Calculated properties

We ran HSE06 on CdGa4P4Se (R3m) (shear strain of +1.8% between the [1-100] and [11-20] directions) and found that its mean distance to the closest neighbouring atom is 2.393 Å, its d_min(Ga–first shell) is 2.372 Å and its maximum first-shell bond length around gallium is 2.423 Å. When AgPtZr (I4mm) (lattice parameters set to TiPtAg values) is calculated with PBEsol, the mean distance to the closest neighbouring atom is 2.719 Å and the mean Zr-site bond distance (CN = 14) is 2.929 Å. We ran r²SCAN on MoNi2Ru2 (I4mm) (shear strain of +1.5% between the [001] and [110] directions) and found that its mean distance to the closest neighbouring atom is 2.565 Å, its d_min(Ru–first shell) is 2.539 Å and its maximum first-shell bond length around ruthenium is 2.769 Å. We ran r²SCAN on CaGeIr2Si (I4mm) ((100) in-plane biaxial strain of +2%, no out-of-plane cell relaxation) and found that its mean distance to the closest neighbouring atom is 2.565 Å, its d_min(Si–first shell) is 2.370 Å and its maximum first-shell bond length around silicon is 2.657 Å. When RuNiIr (I4mm) (on the lattice of RuNiCu) is calculated with r²SCAN, the mean distance to the closest neighbouring atom is 2.540 Å and the mean Ir-site bond distance (CN = 12) is 2.578 Å. When rock-salt yttrium mononitride (Fm-3m) (+3% strain along [001], no Poisson relaxation) is calculated with HSE06, the mean distance to the closest neighbouring atom is 2.441 Å, the d_min(N–first shell) is 2.441 Å and the maximum first-shell bond length around nitrogen is 2.514 Å. When AlNiTa4 (I422) (lattice parameters set to Zr4NiAl values) is calculated with r²SCAN, the mean distance to the closest neighbouring atom is 2.754 Å and the mean Ta-site bond distance (CN = 15) is 3.232 Å. We ran r2SCAN+D3(BJ) on Lu5N4 (R-3m) (on the lattice of Sc5N4) and found that its mean distance to the closest neighbouring atom is 2.214 Å and its average first-shell bond length around the Lu site is 2.251 Å.